Calculated properties

Compound  Space group  Case  Theory  Remark  Result  observed
rhombohedral Sn$_{2}$CGe  R3m  -  GGA-PBEsol  -  electronic DOS in a window of about ±0.2 eV centered on the Fermi energy 0.200 states/eV per atom; mean magnitude of the group velocity on the Fermi surface 4.360 10⁵ m/s  -
HfV2MoN4  P2/m  -  SevenNet-l3i5 (machine-learned potential)  without LO-TO splitting  ω$_{max}$(Γ) 609 cm⁻¹  -
monoclinic scandium orthoaluminate  Cm  -  DFT-LDA  doubtful: it includes the strain energy of another functional's geometry  ΔH$_{f}$ -3.5 eV per atom  -
ordered W$_{0.5}$Mo$_{0.5}$STe  -  two-dimensional (2D) nanosheet, +2% biaxial strain in its plane  SCAN  -  electron affinity 4.2 eV  -
orthorhombic Tl$_{2}$CoO$_{4}$  Cmcm  -  r²SCAN  -  magnetic moment 0.4 μ_B/atom  -
BSb  F-43m  -  r2SCAN+rVV10  -  hole effective mass (harmonic mean over directions) 0.194 m_e  -
MgCr6Ge6  P6/mmm  -  GGA-PBE  -  ΔH$_{f}$ 0.0 eV per atom  -
monoclinic Al$_{4}$Ni$_{3}$  C2/m  -0.5% uniaxial strain along [010]  SevenNet-l3i5 (machine-learned potential)  -  mean atomic volume 14 Å^3/atom  -
monoclinic ordered Ge$_{0.5}$Si$_{0.5}$O$_{2}$  C2  at 12 GPa  GW (G0W0 from PBEsol)  -  calculated band gap E$_{g}$ 7.0 eV  -
trigonal yttrium oxide sulfide  -  -  GGA-PBEsol  -  mean atomic volume 16 Å^3/atom  -
MoW2S9  Cmmm  -  PET-OMAD-S (machine-learned potential)  -  mean atomic volume 27 Å^3/atom  -
TaRuCo2  P4/mmm  -  LAK  -  calculated band gap E$_{g}$ 0.0 eV  -
rhombohedral ordered LiTa$_{0.5}$Nb$_{0.5}$O$_{3}$  R3  -4.5% uniaxial strain along [11-20]  GGA-PBEsol  -  lattice parameter a 5.120 angstrom; lattice constant c 13.96 angstrom; ρ$_{calc}$ 6.211 g cm⁻³; average nearest-neighbor distance 1.907 angstrom; shortest center-to-vertex distance in the O coordination polyhedron 1.872 angstrom; longest O bond length in the first coordination shell 2.275 angstrom  -
rhombohedral Al$_{5}$CuNi  R3m  -  PET-OMat-S (machine-learned potential)  -  ΔH$_{f}$ -0.2 eV per atom  -
tetragonal barium iron tantalate  P4/mmm  at 6 GPa  GGA-PBEsol  -  relative change in volume ΔV/V$_{0}$ -4.045 %  -
Y2In5N7  R-3m  -  GGA-PBE  doubtful: it includes the strain energy of another functional's geometry  ΔH$_{f}$ -0.3 eV per atom  -
tetragonal ordered Sn$_{0.5}$Si$_{0.5}$O$_{2}$  I$\bar{4}$  -  GGA-PBEsol  -  ΔH$_{f}$ -2.1 eV per atom  -
cubic SrTiO3  Pm-3m  started as Pmmm  HSE  -  calculated smallest direct gap 3.673 eV  smallest direct gap 3.75 eV (cubic perovskite, Γ-Γ)
Cs3Cl2Br  Immm  -3.6% uniaxial strain along [100]  PET-MAD-S 1.6 (machine-learned potential)  -  E$_{strain}$ 1.998 meV/atom; axial stress under uniaxial loading (tensile positive) -0.384 GPa  -
α-cobalt metal  P6$_{3}$/mmc  at 20 GPa  GGA-PBEsol  -  relative change in volume ΔV/V$_{0}$ -6.668 %  -
rhombohedral ordered In$_{1.5}$Ga$_{0.5}$O$_{3}$  R3  +4.5% shear strain between [11-20] and [0001]  GGA-PBE  -  calculated smallest direct gap 1.244 eV  -
AlYO3  P3m1  -  SevenNet-l3i5 (machine-learned potential)  -  minimum optical phonon frequency ω$_{min}$ at the Γ point (imaginary modes negative) 130.7 cm⁻¹  -
Ba2Sn3  Immm  +1.6% biaxial strain in the (010) plane  PET-OMat-S (machine-learned potential)  -  E$_{strain}$ 3.577 meV/atom; direction-averaged in-plane stress σ$_{ip}$ (positive for tension) 0.912 GPa  -
PbSb2O6-type nickel(II) antimonate  -  -  SevenNet-0 (machine-learned potential)  -  minimum optical phonon frequency ω$_{min}$ at the Γ point (imaginary modes negative) 99.97 cm⁻¹  -
2H-gallium(III) antimonide  -  -  GGA-PBE  -  ρ$_{calc}$ 5.299 g cm⁻³; average nearest-neighbor distance 2.688 angstrom; lattice parameter a 4.381 angstrom; lattice constant c 7.220 angstrom; average Ga-site bond length (4 nearest neighbors) 2.691 angstrom  GaSb (cubic, F-43m): density 5.61 g/cm³
alpha-lithium metaaluminate  R$\bar{3}$m  -  HSE06@PBE  -  calculated band gap E$_{g}$ 8.3 eV  -
tetragonal ordered Cs$_{0.5}$Rb$_{0.5}$GeI$_{3}$  P4/mmm  -  GGA-PBEsol  -  mean atomic volume 40 Å^3/atom  -
tetragonal ordered Sn$_{0.125}$Ge$_{0.125}$Si$_{0.75}$  P$\bar{4}$2m  at 3 GPa  r²SCAN  -  calculated smallest direct gap 0.236 eV  -
trigonal Sn$_{3}$ZrSe$_{8}$  P$\bar{3}$m1  +0.75% biaxial strain in the (0001) plane  DFT-LDA  -  E$_{strain}$ 1.083 meV/atom; direction-averaged in-plane stress σ$_{ip}$ (positive for tension) 0.932 GPa  -
rhombohedral AuSbTe$_{2}$  R3m  -1% biaxial strain in the (0001) plane  GGA-PBE  -  lattice parameter a 4.190 angstrom; lattice constant c 21.82 angstrom; ρ$_{calc}$ 8.617 g cm⁻³; average nearest-neighbor distance 2.903 angstrom; shortest center-to-vertex distance in the Te coordination polyhedron 2.811 angstrom; longest Te bond length in the first coordination shell 3.352 angstrom  -
cubic GaCu$_{3}$N  Pm$\bar{3}$m  -  DFT-LDA  doubtful: it includes the strain energy of another functional's geometry  ΔH$_{f}$ 0.2 eV per atom  -
SrPd  Cmcm  on the lattice of SrPb  r²SCAN  -  electronic DOS in a window of about ±0.2 eV centered on the Fermi energy 0.531 states/eV per atom; mean magnitude of the group velocity on the Fermi surface 4.515 10⁵ m/s  -